First-principles data

The reaction Si-O + HF → Si-F + H-O of one molecule with one Si-O bond in glassy phosphosilicate network of composition Si32P4O74 with 0.125 P atoms per Si (one site chosen for a low-lying TS, d(Si–O) = 1.62 Å, ∠Si–O–Si = 132°, 4 O on the attacked Si, 2 Si on the leaving O) was studied in r²SCAN+rVV10 (remark: the glass is a bond-switching model), where its ZPE correction to the energy of the reactant complex (relative to the isolated molecule and pristine glass) equals 0.07 eV, its ZPE correction to the barrier measured from the separated reactants (free gas and empty glass) equals -0.01 eV and its reaction-energy zero-point correction ΔZPE (free gas and pristine glass as reference) equals 0.11 eV. Within ωB97X-D3(BJ), gaseous TeBr4⁺ (doublet, cation of: tellurium tetrabromide) is found to have a Hirshfeld charge on Te of 0.61 e, a minimum Hirshfeld atomic charge q(Br) of 0.07 e, a highest Hirshfeld charge on any Br atom of 0.12 e, a Hirshfeld Nα − Nβ for the Te atom of 0.15, a lowest Hirshfeld spin population among the bromine atoms of 0.03 and a highest Hirshfeld-partitioned spin population at a single Br center of 0.40.